Calculated properties

Q: What does evGW0@r²SCAN give for CS2 (carbon bisulfide) [Cmce, No. 64] (under 4 GPa)?
A: The calculated band-gap energy is 4.18 eV.